First-principles data

compound  symmetry  functional  remark  energy relative to the P21/m order with 40% unlike pairs [meV/atom]
SnHfO4  Pm  SevenNet-l3i5 (machine-learned potential)  doubtful: it relaxed to a cell whose proportions differ from the given one's by over 8%  5.554